[DFT (PBE)] elemental gallium-I, +3.6% biaxial strain in (100), no Poisson relaxation: average distance from each atom to its closest neighbor = 2.621 Å, shortest Ga nearest-neighbour distance = 2.621 Å, longest Ga bond length in the first coordination shell = 2.854 Å
[DFT (PBE)] LiZnC12 in P6/mmm, hexagonal, in the LiMgC12 lattice: average distance from each atom to its closest neighbor = 1.569 Å, average distance from the Zn site to its 12 nearest neighbors = 2.581 Å
[DFT (PBE)] platinum disulphide, sheet, both in-plane lattice constants changed by +1.2%: average distance from each atom to its closest neighbor = 2.409 Å, thickness between the outermost atoms = 2.409 Å, shortest Pt nearest-neighbour distance = 2.409 Å, longest Pt bond length in the first coordination shell = 2.409 Å
[r2SCAN meta-GGA] ZrTi6N7 in C2/m, monoclinic, +1.6% biaxial strain in (001), no Poisson relaxation: average distance from each atom to its closest neighbor = 2.126 Å, shortest Ti nearest-neighbour distance = 2.081 Å, longest Ti bond length in the first coordination shell = 2.251 Å
[DFT (PBEsol)] TaSTe in F-43m, on the lattice of ReSTe: average distance from each atom to its closest neighbor = 2.535 Å, average distance from the Ta site to its 3 nearest neighbors = 2.403 Å
[DFT (PBEsol)] lead zirconate titanate 50/50 in I4mm, tetragonal, uniaxial [001] strain of +2.4%, laterally clamped: average distance from each atom to its closest neighbor = 2.045 Å, shortest Pb nearest-neighbour distance = 2.531 Å, longest Pb bond length in the first coordination shell = 2.890 Å
[DFT (PBEsol)] PbSn4S5 in I4/mmm, tetragonal, in the PbSn4Se5 lattice: average distance from each atom to its closest neighbor = 2.795 Å, average distance from the S site to its 6 nearest neighbors = 2.989 Å
[PBE+D3(BJ)] Sn3S5Se in Cm, monoclinic, shear strain of +1.5% between the [100] and [010] directions: average distance from each atom to its closest neighbor = 2.588 Å, shortest Sn nearest-neighbour distance = 2.564 Å, longest Sn bond length in the first coordination shell = 2.701 Å